Computed values

In experiments on unstrained BAs (zincblende, F-43m), the band gap is 1.82 eV. Calculations on cubic BAs (F-43m) (-1.5% biaxial strain in the (001) plane) with GW (G0W0@PBE) yield a computed energy band gap of 1.57 eV.
In experiments on K3Sb (P63/mmc), the band gap is 1.1 eV (hexagonal, Na3As type, n-type). Calculations on hexagonal K<sub>3</sub>Sb with HSE06@PBE yield a computed lowest direct bandgap of 1.006 eV.
With WC, we obtain for rocksalt SrSe (uniaxial strain ∥ [001]: -0.75%) (remark: doubtful) an average electron effective mass of 0.37 mₑ.
With DFT (PBEsol), we obtain for BeSnS<sub>2</sub> (P3m1) (in the BeZnS<sub>2</sub> lattice) a near-Fermi-level density of states (DOS, window half-width ≈ 0.2 eV) of 0.301 states/eV per atom.